First-principles data

At the r2SCAN meta-GGA level, C on O's site with added H near the interface of amorphous SiO2 on amorphous InGaZnO4 (6.7 Å into the amorphous InGaZnO4 from interface 2) (remark: one site in one model; includes a wider rearrangement of the stack; an unsure charge correction; its depth differs with its charge; the passivant doesn't stay bonded at the defect; a nearby site is lower; a lower state of another sort isn't counted; not checked against measurements) shows a binding energy (positive if bound) relative to interstitial H 6.0 Å into the amorphous InGaZnO4 (Fermi level at the VBM of amorphous InGaZnO4) of -0.28 eV, a binding energy (positive if bound) relative to interstitial H 6.0 Å into the amorphous InGaZnO4 (Fermi level at mid-gap of amorphous InGaZnO4) of -0.28 eV and a binding energy (positive if bound) relative to interstitial H 6.0 Å into the amorphous InGaZnO4 (Fermi level at the CBM of amorphous InGaZnO4) of -0.28 eV.